Calculated properties

At the r2SCAN+rVV10 level, a freestanding sheet of SnGeBi₄Te₈ [No. 12] (1 layer) shows an EA of 4.32 eV.
According to DFT-PBE, a (001)-oriented surface of titanium oxide (TiO₂) [No. 62] (18.1 Å film) has an EA of 4.10 eV. In the lab, TiO2 (rutile, P42/mnm) shows an electron affinity of 4 eV (single crystal, derived from Au barrier height, assuming effective mass 9 m0, Au Schottky barrier).
According to revPBE+D3(BJ), a (111)-oriented surface of cesium tin iodide (Cs₂SnI₆) [No. 225] (7.0 Å film) has an EA of 4.98 eV.
At the DFT-r2SCAN level, a (110)-oriented surface of α-CsCl [No. 221] (14.1 Å film) shows an EA of 0.52 eV.
At the r2SCAN+D3(BJ) level, a freestanding sheet of Sb₂Se₂Te [No. 160] (1 layer) (remark: doubtful) shows an EA of 4.60 eV.
According to DFT-PBEsol, the (111) surface of C [Fd-3m] (6.2 Å film, hydrogen-capped) has an EA of 0.89 eV.
According to DFT-PBEsol, a (112̄0)-oriented surface of copper indium gallium oxide (Cu₂InGaO₄) [No. 164] (7.8 Å film) has an EA of 4.35 eV.
At the rev-vdW-DF2 level, a freestanding sheet of MoSTe [No. 160] (1 layer) (remark: doubtful) shows an EA of 4.98 eV.
According to DFT (LDA), a (110)-oriented surface of B1 KF (15.0 Å film) has an EA of 1.04 eV.
At the HSE06@PBE level, the (0001) surface of β-Si3N4 [P63/m] (7.3 Å film) shows an EA of 3.40 eV. As measured, Si3N4 (amorphous) has an electron affinity of 2.1 eV.
At the DFT-PBE level, a (112̄0)-oriented surface of yttrium aluminum oxide (YAlO₃) [No. 167] (5.3 Å film) shows an EA of 2.31 eV.
According to DFT-PBEsol, a thin (110)-oriented layer of BAs (about 14 Å thick) has an EA of 4.87 eV.